## perovskite CaTiO3 supercell of 8 formula units with 1 Ti replaced by Zn and another 2 by Ta, lowest arrangement found, stress-free, space group P1, pseudocubic axes a ≤ b ≤ c
PBEsol on r2SCAN+rVV10 geometries results
remark: not checked against measurements
avg. Ca Born effective charge (BEC, aa component): 2.42 e
bb component of the Born effective charge tensor averaged over Ca sites: 2.48 e
mean Ca Born charge Z* parallel to the c axis: 2.46 e
avg. Ti Born effective charge (BEC, aa component): 6.73 e
bb component of the Born effective charge tensor averaged over Ti sites: 6.65 e
mean Ti Born charge Z* parallel to the c axis: 6.05 e